Relaxed structures from a DFT study of these cases:
- a Ge dangling bond (backed by three Ge) with added OH near the interface of HfO2 on Ge(001)
- a Ge dangling bond (backed by three Ge) near the interface of HfO2 on Ge(001)

They can include metastable forms and reference structures, such as a clean host or a free molecule. Learned potentials proposed many of the starting structures, and made any amorphous part.

A periodic cell (Ge88H4Hf37O87), relaxed in r2SCAN:
216
Lattice="11.3521 0 0 0 11.3521 0 -0.0988 -0.4446 27.7928" pbc="T T T"
Ge 0.343 2.419 0.47
Ge 8.155 5.503 0.537
Ge 5.866 7.936 0.491
Ge 11.136 8.734 0.469
Ge 2.652 0.035 0.625
Ge 5.129 3.218 0.64
Ge 3.298 4.97 0.614
Ge 8.828 11.238 0.703
Ge 9.84 7.002 1.678
Ge 7.095 9.766 1.712
Ge 4.218 1.365 1.923
Ge 1.464 4.073 1.925
Ge 4.196 6.878 1.917
Ge 6.939 4.077 2.045
Ge 1.318 9.884 1.999
Ge 10.101 1.383 2.08
Ge 11.313 5.598 3.15
Ge 8.506 8.403 3.241
Ge 5.69 11.223 3.189
Ge 2.801 8.404 3.272
Ge 2.797 2.673 3.433
Ge 8.512 2.742 3.363
Ge 5.646 5.6 3.446
Ge 0.034 11.263 3.528
Ge 7.092 1.257 4.696
Ge 9.943 4.233 4.709
Ge 1.374 6.971 4.662
Ge 4.266 9.844 4.678
Ge 4.225 4.136 4.789
Ge 7.103 7.05 4.76
Ge 9.884 9.801 4.757
Ge 1.447 1.325 4.911
Ge 5.696 2.714 6.129
Ge 2.801 5.592 6.122
Ge -0.004 8.396 6.123
Ge -0.004 2.812 6.187
Ge 8.538 5.642 6.16
Ge 5.679 8.468 6.153
Ge 2.905 11.241 6.212
Ge 8.495 11.246 6.153
Ge 9.91 1.356 7.545
Ge 7.109 4.174 7.525
Ge 4.219 7.026 7.52
Ge 1.421 9.815 7.549
Ge 4.324 1.335 7.619
Ge 1.443 4.216 7.608
Ge 9.954 7.041 7.612
Ge 7.105 9.869 7.601
Ge 0.006 -0.068 8.925
Ge 5.66 5.607 8.906
Ge 5.739 -0.068 9.044
Ge 2.9 2.796 9
Ge 8.53 2.796 8.97
Ge 0.036 5.638 9.015
Ge 2.827 8.42 8.982
Ge 8.557 8.501 9.027
Ge 1.433 1.346 10.318
Ge 7.061 7.044 10.306
Ge 7.168 1.387 10.435
Ge 4.313 4.243 10.443
Ge 9.984 4.195 10.382
Ge 4.263 9.84 10.365
Ge 1.409 7.069 10.47
Ge 9.986 9.952 10.475
Ge 2.844 -0.066 11.715
Ge 8.513 5.666 11.676
Ge 0.058 2.737 11.774
Ge 5.763 2.801 11.843
Ge 5.657 8.412 11.778
Ge 8.643 0.094 11.929
Ge 2.824 5.627 11.855
Ge 0.043 8.543 11.927
Ge 4.202 1.389 13.112
Ge 7.078 9.966 13.079
Ge 1.431 4.149 13.221
Ge 7.397 4.115 13.187
Ge 9.859 7.079 13.172
Ge 4.237 7.009 13.284
Ge 1.54 9.972 13.321
Ge 10.151 1.46 13.461
Ge 5.962 5.654 14.306
Ge 5.517 -0.125 14.434
Ge 11.044 5.36 14.384
Ge 8.228 8.411 14.525
Ge 2.747 2.612 14.639
Ge 9.324 3.444 14.715
O 6.823 7.254 14.703
Ge 3.195 8.77 14.666
Ge 0.436 0.208 14.887
O 4.349 10.1 15.241
O 0.66 6.523 15.371
H 6.292 0.547 15.579
O 1.663 1.43 15.574
O 3.863 3.213 15.787
H 0.073 7.246 15.829
O 5.976 5.226 16.03
O 3.224 5.822 16.343
O 2.572 8.545 16.274
O 8.071 8.858 16.251
O 11.036 10.864 16.275
O 8.849 3.055 16.381
O 8.527 5.978 16.675
Hf 6.628 7.149 16.848
O 11.151 8.031 17.028
O 5.059 8.204 17.099
Hf 1.845 6.871 17.339
O 4.325 0.657 17.43
Hf 7.545 4.212 17.441
Hf 4.081 4.457 17.449
O 8.052 0.568 17.505
O 5.828 3.091 17.513
Hf 4.076 9.889 17.571
O 2.11 10.662 17.596
Hf 2.378 1.281 17.948
O 2.287 3.331 17.909
O 0.233 5.692 17.894
Hf 0.279 9.778 17.996
Hf 6.221 1.202 18.077
Hf 8.127 9.894 18.131
Hf 9.815 6.774 18.233
O 6.131 10.363 18.236
O 5.797 5.718 18.355
O 7.654 7.763 18.525
O 0.464 1.289 18.645
Hf 9.709 1.596 18.556
O 9.892 10.898 18.679
O 2.791 5.643 18.82
O 10.441 3.534 18.944
O 1.804 8.321 18.851
O 8.005 2.736 18.989
O 8.27 5.285 18.963
O 9.94 8.636 19.113
Hf 0.955 4.254 19.156
O 3.994 9.882 19.586
O 2.827 1.094 19.909
O 4.224 3.718 19.915
Hf 6.76 6.486 19.936
O 5.762 0.982 19.976
O 0.582 10.302 20.033
O 10.19 6.12 20.129
O 7.846 10.23 20.16
Hf 9.1 4.123 20.459
O 5.975 8.207 20.533
O 10.031 1.443 20.646
O 1.194 2.922 20.742
Hf 2.394 9.11 20.69
Hf 9.775 9.986 20.743
Hf 5.793 10.271 20.686
Hf 3.375 5.425 20.8
Hf 0.872 0.91 20.885
O 1.266 5.424 20.901
Hf 4.403 2.08 21.004
O 7.836 5.504 21.33
O 3.321 7.372 21.257
O 5.339 5.79 21.446
O 10.456 4.336 21.938
Hf 10.882 6.622 21.941
O 9.403 8.369 21.88
O 8.079 3.092 22.014
O 0.783 8.285 21.973
O 4.125 9.57 22.033
O 1.915 10.82 22.058
O 5.323 0.346 22.338
O 10.735 10.973 22.289
Hf 5.087 7.775 22.396
O 8.12 0.267 22.546
O 3.11 1.76 22.51
Hf 0.97 3.929 22.529
O 3.015 4.423 22.537
O 5.297 3.134 22.629
Hf 9.435 1.678 22.699
Hf 6.748 4.52 22.729
O 6.664 9.258 22.75
O 0.289 1.927 23.048
Hf 3.543 -0.145 23.351
O 9.495 6.395 23.44
O 6.693 6.73 23.356
Hf 0.572 9.725 23.406
O 0.748 5.811 23.475
Hf 8.31 8.152 23.667
Hf 6.688 -0.218 23.886
Hf 3.715 3.232 24.017
O 2.425 9.661 24.219
O 4.522 7.465 24.316
O 9.517 3.366 24.439
O 10.307 8.923 24.415
O 1.649 3.624 24.574
O 9.623 0.917 24.683
O 7.269 4.629 24.658
O 4.88 10.446 24.721
O 2.856 1.349 24.902
O 4.709 4.717 24.912
O 7.991 9.873 24.907
O 6.972 1.522 24.953
Hf 0.862 1.655 25.034
O 0.378 -0.327 25.094
Hf 9.246 5.341 25.103
Hf 5.994 6.277 25.275
Hf 1.378 5.684 25.421
O 8.036 7.01 25.487
Hf 3.602 8.809 25.604
Hf 9.785 10.479 25.601
Hf 8.556 2.256 25.813
O 2.147 7.442 25.821
O 10.933 5.684 26.13
O 10.993 2.298 26.631
O 5.209 7.793 26.652
O 8.582 4.084 26.95
O 2.491 4.751 26.855
O 8.631 0.44 27.027
H 5.523 2.377 27.032
H 0.414 7.933 26.975
O 3.298 9.919 27.249
O 1.467 0.805 27.628
O 6.672 6.022 27.623
O 9.921 9.647 27.609

A periodic cell (Ge88H4Hf37O87), relaxed in r2SCAN:
216
Lattice="11.3521 0 0 0 11.3521 0 -0.0988 -0.4446 27.7928" pbc="T T T"
Ge 0.346 2.407 0.474
Ge 8.159 5.503 0.536
Ge 5.866 7.932 0.491
Ge 11.134 8.736 0.464
Ge 2.655 0.025 0.636
Ge 5.133 3.208 0.634
Ge 3.302 4.964 0.598
Ge 8.823 11.243 0.698
Ge 9.845 6.997 1.677
Ge 7.098 9.76 1.709
Ge 4.224 1.357 1.925
Ge 1.471 4.065 1.915
Ge 4.2 6.864 1.915
Ge 6.945 4.067 2.039
Ge 1.321 9.869 2.002
Ge 10.103 1.373 2.083
Ge 11.32 5.584 3.146
Ge 8.508 8.395 3.239
Ge 5.694 11.21 3.19
Ge 2.804 8.385 3.272
Ge 2.801 2.665 3.429
Ge 8.514 2.729 3.363
Ge 5.65 5.585 3.444
Ge 0.036 11.249 3.528
Ge 7.098 1.238 4.697
Ge 9.951 4.216 4.707
Ge 1.384 6.946 4.663
Ge 4.272 9.825 4.676
Ge 4.231 4.119 4.788
Ge 7.109 7.034 4.757
Ge 9.89 9.783 4.757
Ge 1.453 1.311 4.906
Ge 5.699 2.692 6.125
Ge 2.814 5.572 6.13
Ge -0.001 8.366 6.115
Ge 0.003 2.792 6.189
Ge 8.543 5.622 6.156
Ge 5.686 8.448 6.155
Ge 2.91 11.221 6.206
Ge 8.501 11.226 6.157
Ge 9.919 1.331 7.548
Ge 7.115 4.15 7.517
Ge 4.24 7.001 7.532
Ge 1.43 9.778 7.532
Ge 4.33 1.311 7.616
Ge 1.452 4.193 7.609
Ge 9.96 7.016 7.613
Ge 7.113 9.844 7.606
Ge 0.012 -0.121 8.909
Ge 5.689 5.581 8.918
Ge 5.745 -0.091 9.044
Ge 2.908 2.769 9.001
Ge 8.53 2.774 8.965
Ge 0.042 5.611 9.015
Ge 2.834 8.395 8.98
Ge 8.563 8.47 9.035
Ge 1.447 1.282 10.287
Ge 7.099 7.002 10.341
Ge 7.174 1.364 10.435
Ge 4.332 4.215 10.441
Ge 9.984 4.167 10.378
Ge 4.275 9.808 10.362
Ge 1.416 7.043 10.469
Ge 9.995 9.914 10.481
Ge 2.863 -0.094 11.714
Ge 0.027 2.64 11.711
Ge 8.575 5.651 11.738
Ge 2.825 5.586 11.841
Ge 5.663 8.374 11.776
Ge 8.641 0.057 11.924
Ge 5.784 2.782 11.854
Ge 0.06 8.514 11.944
Ge 4.221 1.363 13.11
Ge 1.401 4.047 13.106
Ge 7.085 9.926 13.075
Ge 7.417 4.092 13.216
Ge 4.233 6.977 13.279
Ge 9.923 7.068 13.274
Ge 1.556 9.95 13.321
Ge 10.147 1.412 13.46
Ge 5.966 5.641 14.308
Ge 5.528 -0.156 14.428
Ge 11.09 5.26 14.376
Ge 8.238 8.393 14.545
Ge 2.739 2.585 14.607
Ge 9.338 3.392 14.745
O 6.821 7.245 14.703
Ge 3.199 8.746 14.673
Ge 0.438 0.176 14.886
O 4.35 10.081 15.234
H 1.89 5.703 15.401
O 0.979 6.145 15.352
H 6.306 0.514 15.572
O 1.658 1.413 15.564
O 3.834 3.271 15.73
O 5.939 5.232 16.036
O 3.155 5.834 16.328
O 2.564 8.547 16.279
O 8.068 8.851 16.262
O 11.011 10.85 16.269
O 8.881 3.038 16.429
O 8.494 5.969 16.677
Hf 6.601 7.15 16.85
O 11.202 8.006 17.1
O 5.034 8.204 17.092
O 4.29 0.656 17.396
Hf 7.529 4.213 17.446
Hf 4.054 4.474 17.435
Hf 1.729 6.938 17.384
O 8.011 0.575 17.487
O 5.8 3.095 17.496
Hf 4.044 9.888 17.56
O 2.073 10.657 17.605
Hf 2.341 1.276 17.937
O 2.286 3.331 17.877
O 0.183 5.673 17.923
Hf 0.227 9.787 18.013
Hf 6.178 1.198 18.052
Hf 8.104 9.904 18.138
Hf 9.793 6.811 18.215
O 6.092 10.364 18.227
O 5.759 5.724 18.357
Hf 9.675 1.626 18.524
O 7.618 7.766 18.523
O 0.433 1.335 18.617
O 9.856 10.941 18.677
O 2.756 5.657 18.803
O 1.774 8.342 18.891
O 7.979 2.744 18.997
O 10.414 3.546 18.979
O 8.232 5.289 18.967
Hf 0.947 4.233 19.141
O 9.861 8.697 19.093
O 3.962 9.891 19.579
O 2.799 1.103 19.898
O 4.189 3.737 19.893
Hf 6.732 6.49 19.936
O 5.72 0.996 19.953
O 0.537 10.33 20.047
O 10.132 6.188 20.128
O 7.795 10.264 20.151
Hf 9.071 4.144 20.465
O 5.957 8.218 20.535
O 10.018 1.407 20.646
O 1.178 2.933 20.743
Hf 2.374 9.129 20.711
Hf 5.75 10.282 20.663
Hf 3.346 5.448 20.783
Hf 9.722 10.077 20.764
Hf 0.854 0.922 20.9
O 1.236 5.437 20.881
Hf 4.375 2.099 20.982
O 7.8 5.509 21.338
O 3.304 7.388 21.261
O 5.311 5.8 21.447
O 10.434 4.374 21.929
Hf 10.864 6.655 21.926
O 9.405 8.43 21.886
O 8.07 3.092 22.024
O 0.789 8.295 21.986
O 4.116 9.582 22.032
O 1.908 10.832 22.062
O 10.743 -0.357 22.318
O 5.323 0.354 22.326
Hf 5.077 7.781 22.397
O 8.154 0.22 22.524
O 3.099 1.766 22.498
Hf 0.943 3.956 22.521
O 2.991 4.432 22.515
O 5.277 3.138 22.605
Hf 9.427 1.676 22.696
Hf 6.723 4.523 22.739
O 6.654 9.253 22.763
O 0.274 1.949 23.029
Hf 3.54 -0.131 23.351
O 9.483 6.421 23.427
O 6.683 6.732 23.356
Hf 0.566 9.73 23.417
O 0.734 5.833 23.471
Hf 8.303 8.173 23.664
Hf 6.686 -0.217 23.864
Hf 3.692 3.243 23.994
O 2.427 9.677 24.222
O 4.517 7.477 24.319
O 9.542 3.384 24.443
O 10.306 8.93 24.429
O 1.632 3.64 24.562
O 9.643 0.936 24.682
O 7.281 4.631 24.661
O 4.883 10.466 24.719
O 2.834 1.365 24.888
O 7.003 1.534 24.905
O 4.724 4.722 24.864
O 7.992 9.891 24.906
Hf 0.836 1.67 25.018
O 0.38 -0.319 25.103
Hf 9.249 5.361 25.091
Hf 5.996 6.286 25.271
Hf 1.373 5.698 25.412
O 8.031 7.022 25.483
Hf 3.601 8.818 25.604
Hf 9.784 10.491 25.604
Hf 8.565 2.276 25.803
O 2.141 7.457 25.818
O 10.932 5.698 26.13
O 10.996 2.298 26.637
O 5.205 7.79 26.654
O 2.51 4.763 26.834
O 8.59 4.094 26.946
O 8.627 0.452 27.024
H 5.529 2.361 27.027
H 0.412 7.94 26.97
O 3.308 9.919 27.256
O 1.465 0.788 27.644
O 6.676 6.021 27.623
O 9.919 9.652 27.608

A periodic cell (Ge88H4Hf37O87), relaxed in r2SCAN:
216
Lattice="11.3521 0 0 0 11.3521 0 -0.0988 -0.4446 27.7928" pbc="T T T"
Ge 0.338 2.414 0.477
Ge 8.157 5.505 0.535
Ge 5.867 7.934 0.495
Ge 11.134 8.73 0.466
Ge 2.648 0.036 0.626
Ge 5.129 3.21 0.632
Ge 3.302 4.964 0.613
Ge 8.826 11.234 0.702
Ge 9.842 6.996 1.676
Ge 7.095 9.76 1.711
Ge 4.218 1.361 1.921
Ge 1.466 4.066 1.92
Ge 4.199 6.869 1.915
Ge 6.94 4.069 2.033
Ge 1.318 9.876 1.994
Ge 10.1 1.371 2.082
Ge 11.313 5.585 3.145
Ge 8.504 8.394 3.237
Ge 5.686 11.212 3.183
Ge 2.8 8.392 3.265
Ge 2.795 2.664 3.429
Ge 8.508 2.73 3.354
Ge 5.647 5.586 3.44
Ge 0.033 11.249 3.525
Ge 7.091 1.242 4.687
Ge 9.94 4.216 4.699
Ge 1.378 6.953 4.652
Ge 4.266 9.829 4.669
Ge 4.224 4.123 4.782
Ge 7.104 7.035 4.752
Ge 9.885 9.785 4.752
Ge 1.446 1.312 4.903
Ge 5.693 2.695 6.117
Ge 2.805 5.578 6.119
Ge 8.536 5.622 6.148
Ge -0.007 8.367 6.107
Ge 5.678 8.45 6.143
Ge 8.494 11.231 6.144
Ge -0.009 2.794 6.178
Ge 2.903 11.223 6.199
Ge 9.908 1.335 7.54
Ge 7.105 4.154 7.509
Ge 4.229 7.008 7.521
Ge 1.421 9.782 7.521
Ge 4.322 1.315 7.604
Ge 1.436 4.2 7.591
Ge 9.952 7.014 7.601
Ge 7.105 9.849 7.588
Ge 0 -0.121 8.896
Ge 5.675 5.587 8.905
Ge 5.737 -0.091 9.027
Ge 2.889 2.775 8.974
Ge 8.521 2.78 8.957
Ge 0.033 5.614 9.008
Ge 2.827 8.403 8.969
Ge 8.552 8.47 9.011
Ge 1.438 1.284 10.265
Ge 7.085 7.014 10.32
Ge 7.161 1.364 10.415
Ge 4.303 4.221 10.411
Ge 9.976 4.17 10.373
Ge 4.272 9.813 10.351
Ge 1.409 7.052 10.455
Ge 9.982 9.905 10.459
Ge 2.863 -0.077 11.693
Ge 0.036 2.644 11.697
Ge 8.567 5.677 11.715
Ge 5.737 2.777 11.807
Ge 2.819 5.604 11.828
Ge 5.651 8.377 11.771
Ge 8.627 0.042 11.893
Ge 0.054 8.519 11.933
Ge 4.187 1.391 13.11
Ge 1.383 4.087 13.094
Ge 7.338 4.11 13.129
Ge 7.062 9.941 13.068
Ge 4.217 6.991 13.286
Ge 9.92 7.083 13.28
Ge 1.559 9.971 13.296
Ge 10.132 1.38 13.414
Ge 10.928 5.131 14.298
Ge 5.955 5.659 14.302
Ge 5.509 -0.126 14.42
Ge 8.234 8.416 14.534
Ge 2.71 2.642 14.605
Ge 9.202 3.333 14.596
O 6.831 7.252 14.699
Ge 3.194 8.774 14.665
Ge 0.452 0.191 14.871
O 4.337 10.108 15.239
H 6.298 0.539 15.56
O 1.655 1.438 15.56
O 3.841 3.316 15.7
O 0.561 5.483 15.732
O 5.98 5.238 16.027
O 11.062 10.813 16.247
O 8.818 3.084 16.314
O 2.525 8.546 16.25
O 8.076 8.872 16.255
O 3.235 5.922 16.363
H 0.083 5.318 16.582
O 8.526 6.004 16.684
Hf 6.623 7.165 16.847
O 11.241 7.957 17.084
O 5.06 8.237 17.075
O 4.326 0.679 17.419
Hf 7.544 4.225 17.42
Hf 4.069 4.509 17.406
Hf 1.802 6.91 17.381
O 8.053 0.593 17.506
O 5.816 3.113 17.497
Hf 4.085 9.909 17.577
O 2.109 10.669 17.606
Hf 2.38 1.282 17.947
O 2.321 3.332 17.872
Hf 0.279 9.749 17.978
Hf 6.222 1.231 18.078
O 0.201 5.701 18.089
Hf 8.13 9.923 18.126
O 6.13 10.389 18.224
O 5.769 5.749 18.346
Hf 9.785 6.826 18.258
O 7.64 7.784 18.529
O 0.472 1.374 18.648
Hf 9.709 1.611 18.582
O 9.915 10.923 18.643
O 2.774 5.629 18.826
O 1.853 8.337 18.864
O 8 2.753 18.976
O 10.43 3.548 18.984
O 8.243 5.299 18.958
O 9.912 8.688 19.097
Hf 0.989 4.17 19.18
O 4.009 9.907 19.594
O 2.825 1.098 19.912
Hf 6.736 6.497 19.931
O 5.761 1 19.976
O 4.204 3.729 19.95
O 0.583 10.318 20.026
O 10.094 6.197 20.18
O 7.846 10.274 20.15
Hf 9.077 4.165 20.468
O 5.976 8.225 20.538
O 10.03 1.38 20.652
Hf 2.412 9.133 20.705
Hf 9.775 10.058 20.746
Hf 5.8 10.29 20.695
O 1.201 2.913 20.787
Hf 3.355 5.438 20.808
Hf 0.883 0.902 20.91
O 1.241 5.417 20.904
Hf 4.398 2.085 21.011
O 7.794 5.513 21.334
O 3.318 7.388 21.263
O 5.319 5.807 21.456
O 10.443 4.339 21.937
Hf 10.885 6.652 21.943
O 9.423 8.437 21.892
O 8.072 3.102 22.015
O 0.804 8.295 21.979
O 4.131 9.584 22.042
O 1.928 10.824 22.067
O 5.332 0.358 22.345
O 10.764 10.985 22.31
Hf 5.088 7.787 22.4
O 8.142 0.269 22.549
O 3.109 1.763 22.521
O 5.286 3.138 22.639
Hf 0.952 3.946 22.555
O 2.997 4.438 22.553
Hf 9.437 1.702 22.714
Hf 6.729 4.528 22.738
O 6.669 9.276 22.746
O 0.284 1.938 23.064
Hf 3.552 -0.133 23.367
O 9.487 6.416 23.425
O 6.694 6.749 23.359
Hf 0.576 9.723 23.419
O 0.734 5.823 23.493
Hf 8.313 8.174 23.658
Hf 6.697 -0.203 23.888
Hf 3.706 3.246 24.023
O 2.433 9.674 24.229
O 4.524 7.478 24.32
O 9.521 3.375 24.437
O 10.316 8.925 24.43
O 1.638 3.633 24.591
O 9.635 0.927 24.688
O 7.276 4.645 24.658
O 4.892 10.459 24.73
O 2.855 1.36 24.913
O 4.721 4.729 24.901
O 7.998 9.884 24.906
O 6.991 1.536 24.95
Hf 0.86 1.658 25.047
O 0.384 -0.325 25.106
Hf 9.247 5.36 25.093
Hf 6.002 6.293 25.276
Hf 1.373 5.693 25.433
O 8.043 7.023 25.486
Hf 3.606 8.814 25.611
Hf 9.79 10.485 25.607
Hf 8.572 2.266 25.821
O 2.148 7.452 25.827
O 10.927 5.693 26.139
O 10.982 2.299 26.64
O 5.212 7.798 26.657
O 8.587 4.094 26.944
O 2.499 4.758 26.854
O 8.632 0.441 27.029
H 5.517 2.366 27.023
H 0.412 7.934 26.971
O 3.304 9.925 27.253
O 1.462 0.805 27.626
O 6.676 6.025 27.62
O 9.919 9.644 27.609

A periodic cell (Ge88H4Hf37O87), relaxed in r2SCAN:
216
Lattice="11.3521 0 0 0 11.3521 0 -0.0988 -0.4446 27.7928" pbc="T T T"
Ge 0.398 2.408 0.427
Ge 10.956 8.805 0.396
Ge 8.065 5.477 0.528
Ge 5.782 7.94 0.494
Ge 8.642 0.015 0.633
Ge 2.636 11.302 0.609
Ge 5.045 3.199 0.676
Ge 3.251 4.975 0.651
Ge 9.729 7.016 1.644
Ge 6.986 9.802 1.697
Ge 4.116 1.345 1.947
Ge 1.407 4.069 1.943
Ge 4.114 6.887 1.933
Ge 1.202 9.866 1.946
Ge 10.02 1.435 1.989
Ge 6.845 4.08 2.062
Ge 11.202 5.595 3.13
Ge 8.389 8.416 3.221
Ge 5.578 11.21 3.211
Ge 8.423 2.737 3.343
Ge 2.665 8.389 3.256
Ge 2.703 2.664 3.458
Ge 5.544 5.599 3.462
Ge 11.254 11.27 3.455
Ge 6.986 1.262 4.689
Ge 9.81 4.239 4.7
Ge 1.247 6.968 4.661
Ge 4.116 9.839 4.674
Ge 9.768 9.815 4.732
Ge 4.117 4.139 4.81
Ge 6.981 7.066 4.759
Ge 1.296 1.318 4.886
Ge 5.583 2.708 6.139
Ge 2.661 5.589 6.129
Ge 11.205 8.397 6.116
Ge 8.37 11.247 6.149
Ge 11.198 2.805 6.175
Ge 8.393 5.639 6.158
Ge 5.523 8.458 6.151
Ge 2.743 11.234 6.203
Ge 4.064 7.024 7.544
Ge 4.164 1.336 7.601
Ge 9.762 1.36 7.562
Ge 1.269 4.223 7.594
Ge 6.965 4.18 7.551
Ge 9.798 7.037 7.605
Ge 1.257 9.821 7.559
Ge 6.947 9.875 7.577
Ge 5.485 5.59 8.941
Ge 5.565 -0.079 9.024
Ge 11.191 -0.071 8.957
Ge 2.717 2.801 8.966
Ge 8.388 2.805 9.001
Ge 11.211 5.631 9.027
Ge 2.644 8.417 8.996
Ge 8.375 8.489 9
Ge 1.268 1.382 10.324
Ge 6.887 7.054 10.312
Ge 6.981 1.381 10.409
Ge 9.828 4.206 10.45
Ge 4.077 9.846 10.364
Ge 4.072 4.229 10.451
Ge 1.214 7.064 10.493
Ge 9.791 9.911 10.465
Ge 2.678 -0.023 11.709
Ge 8.348 5.721 11.714
Ge 5.526 2.767 11.798
Ge 5.429 8.384 11.775
Ge 8.422 0.038 11.883
Ge 11.282 2.749 11.854
Ge 2.596 5.625 11.907
Ge 11.192 8.53 11.965
Ge 6.822 9.955 13.043
Ge 7.046 4.175 13.08
Ge 4.04 1.37 13.172
Ge 3.979 7.042 13.331
Ge 9.674 7.1 13.313
Ge 1.33 10.046 13.282
Ge 9.917 1.376 13.389
Ge 1.224 4.221 13.405
Ge 8.882 3.304 14.442
Ge 5.672 5.648 14.386
Ge 5.284 -0.225 14.513
Ge 10.535 5.145 14.462
Ge 7.918 8.406 14.504
Ge 2.612 2.616 14.715
O 6.515 7.248 14.749
Ge 2.893 8.841 14.688
Ge 0.235 0.239 14.888
O 4.174 9.969 15.365
O 1.452 1.462 15.522
H 6.11 0.439 15.626
O 1.905 8.315 16.047
O 3.632 2.731 16.137
O 8.545 3.067 16.145
O 5.823 5.169 16.09
O 10.735 5.521 16.209
O 7.572 8.962 16.17
O 3.285 5.569 16.315
O 11.033 10.984 16.398
H 0.316 5.604 16.516
O 8.236 6.053 16.574
Hf 6.539 7.179 16.914
O 10.106 8.586 17.138
O 4.641 8.018 17.331
Hf 7.532 4.249 17.413
O 8.307 0.471 17.502
Hf 2.66 7.037 17.483
O 2.294 10.725 17.468
O 5.879 3.025 17.581
Hf 4.142 4.267 17.579
O 4.507 0.631 17.666
Hf 2.538 1.383 17.769
O 0.776 6.269 17.926
Hf 9.973 6.761 18.038
Hf 0.488 9.766 17.993
Hf 8.435 9.793 17.951
Hf 6.473 1.154 18.125
O 2.249 3.419 18.067
Hf 4.182 9.937 18.052
O 6.335 10.282 18.327
O 5.978 5.723 18.422
Hf 9.948 1.494 18.52
O 7.867 7.758 18.494
O 0.649 1.188 18.623
O 10.66 3.502 18.718
O 2.393 8.62 18.818
O 10.15 10.718 18.783
O 8.19 2.689 18.855
O 8.487 5.271 18.871
O 3.149 5.633 18.906
Hf 0.977 4.575 19.203
O 10.827 8.237 19.396
O 2.953 1.168 19.828
O 4.403 3.628 19.91
O 10.528 5.806 19.937
O 6.119 0.995 20.041
Hf 7.006 6.518 19.957
O 4.259 10.072 20.023
O 0.887 10.332 20.017
O 8.265 9.944 20.059
Hf 9.316 4.016 20.328
O 10.158 1.61 20.556
O 6.149 8.216 20.55
O 1.3 3.047 20.682
Hf 10.199 9.618 20.683
Hf 1.117 1.021 20.758
Hf 6.411 10.32 20.798
Hf 3.614 5.34 20.872
Hf 2.551 9.145 20.886
Hf 4.568 1.955 20.982
O 1.478 5.529 20.974
O 3.51 7.332 21.177
O 8.088 5.448 21.268
O 5.559 5.761 21.413
O 8.226 3.024 21.942
O 10.583 4.376 21.917
Hf 10.949 6.538 21.881
O 9.406 8.116 21.85
O 0.734 8.413 22.029
O 7.845 0.207 22.168
O 1.896 10.91 22.156
O 10.599 10.933 22.247
O 5.284 0.215 22.325
Hf 5.173 7.788 22.396
Hf 9.399 1.442 22.522
O 3.202 1.776 22.471
O 5.429 3.145 22.54
Hf 1.094 3.935 22.521
O 3.864 9.344 22.491
O 3.163 4.431 22.611
Hf 6.921 4.484 22.633
O 6.699 9.257 22.704
O 0.296 1.973 23.048
Hf 3.545 -0.123 23.425
O 0.816 5.82 23.447
O 6.786 6.645 23.378
O 9.608 6.297 23.498
Hf 0.53 9.857 23.501
Hf 8.399 8.016 23.697
Hf 6.71 -0.2 23.891
Hf 3.907 3.178 24.021
O 4.622 7.41 24.331
O 10.253 8.988 24.441
O 8.773 0.757 24.45
O 9.534 3.202 24.517
O 2.257 9.947 24.534
O 1.781 3.654 24.557
O 7.336 4.397 24.622
O 4.926 10.414 24.745
O 6.368 1.656 24.8
O 2.953 1.392 24.919
O 7.842 9.692 24.919
O -0.018 -0.031 24.981
Hf 0.969 1.777 25.026
O 4.788 4.656 25.024
Hf 9.356 5.214 25.14
Hf 6.021 6.227 25.309
Hf 1.457 5.694 25.392
O 8.1 6.835 25.516
Hf 8.025 2.422 25.555
Hf 3.644 8.832 25.557
Hf 9.532 10.561 25.56
O 2.177 7.474 25.711
O 11.012 5.638 26.126
O 11.235 2.463 26.605
O 5.201 7.772 26.633
O 8.386 0.554 26.934
O 8.47 4.033 26.944
O 2.518 4.825 26.88
H 0.165 7.993 26.869
H 5.435 2.354 27.066
O 3.387 9.811 27.318
O 1.444 0.698 27.592
O 6.586 6.006 27.63
O 9.739 9.746 27.558
